Simulation summary

* Hf3Co4As4 in Pm: DFT (r2SCAN) total DOS at the Fermi energy calculated with SOC 0.34 per eV per atom
* monoclinic Y₃IrGa₃ in C2/m: DFT (r2SCAN) average Y Bader charge 1.64 e, average Ir Bader charge -1.85 e, average Ga Bader charge -1.02 e
* monoclinic Na₂Li₂TcO₄ in C2/m: DFT (r2SCAN) ΔHf -1.9 eV/atom
* monoclinic YIn₃S₆ in P2₁/m: DFT (r2SCAN) average Y Bader charge 2.03 e, average In Bader charge 1.45 e, average S Bader charge -1.06 e
* rhombohedral Cu₃Ni(OH)₆Cl₂ in R3̄m: r2SCAN+U B/G 2.98, longitudinal elastic wave velocity (vl) 5.43 km s⁻¹, transverse elastic wave velocity vt 2.62 km s⁻¹, average sound velocity 2.94 km s⁻¹, TD 401 K, lower limit of lattice thermal conductivity 1.2 W/m-K
* tetragonal WPd₇ in I4/mmm: DFT (r2SCAN) average Bader volume of W 13.6 Å^3, average Bader volume of Pd 15.1 Å^3
* orthorhombic CuRhVS₄ in Imma: hybrid DFT (HSE06) computed E_gap 0.0 eV
* monoclinic Y₆Sb₂TeSe₃ in C2/m: r2SCAN+rVV10 orbital-resolved DOS at EF for Y 4d (eV⁻¹ per Y atom) 0.58, orbital-resolved DOS at EF for Sb 5s (eV⁻¹ per Sb atom) 0.003, orbital-resolved DOS at EF for Sb 5p (eV⁻¹ per Sb atom) 0.10, orbital-resolved DOS at EF for Te 5s (eV⁻¹ per Te atom) 0.005, orbital-resolved DOS at EF for Te 5p (eV⁻¹ per Te atom) 0.067, orbital-resolved DOS at EF for Se 4p (eV⁻¹ per Se atom) 0.046
* ScTaFeRu in P4mm: DFT (r2SCAN) absolute value of the nuclear quadrupole coupling constant of tantalum 320 MHz, highest-frequency Ta NQR line 68.6 MHz, electric field gradient Vzz at Fe 0.13 ×10²¹ V/m², quadrupole asymmetry parameter for iron 0.00, electric field gradient Vzz at Ru 1.35 ×10²¹ V/m², quadrupole asymmetry parameter for ruthenium 0.00
* monoclinic Tl₂NpGeS₄ in P2/m: r2SCAN+rVV10 hole effective mass mh* at 17° to the [101] axis 0.36 mₑ, hole mass along the b-axis 0.45 mₑ, hole effective mass mh* at 11° to the [101̄] axis 1.3 mₑ
* tetragonal La₂MnRh₄As₃ in P4̄m2: DFT (r2SCAN) density of electronic states at εF 0.54 per eV per atom
* tetragonal MgZrGa₂ in P4/mmm: DFT (r2SCAN) orbital-resolved DOS at EF for Zr 4d (eV⁻¹ per Zr atom) 0.65, orbital-resolved DOS at EF for Ga 4s (eV⁻¹ per Ga atom) 0.033, orbital-resolved DOS at EF for Ga 4p (eV⁻¹ per Ga atom) 0.14
* orthorhombic Ir₂In₃ in Immm: DFT (r2SCAN) bulk modulus B0 141 GPa
* monoclinic Nb₂O₂(Se₂O₅)(SeO₃)₂ in Pc: r2SCAN with spin–orbit coupling spin splitting of the valence band 0.00 meV, spin splitting of the conduction band 6 meV, k-linear conduction-band spin-splitting coefficient 0.07 eV Å
* VCoRhIr in Pmmm: DFT (r2SCAN) magnitude of the Co spin magnetic moment with spin-orbit coupling 1.56 μ_B
* orthorhombic Na₂LiMnAs₂ in Ibam: DFT (r2SCAN) absolute value of the nuclear quadrupole coupling constant of lithium 0.049 MHz, highest-frequency Li NQR line 0.026 MHz, electric field gradient Vzz at Mn -1.23 ×10²¹ V/m², quadrupole asymmetry parameter for manganese 0.30, absolute value of the nuclear quadrupole coupling constant of manganese 9.84 MHz, highest-frequency Mn NQR line 2.90 MHz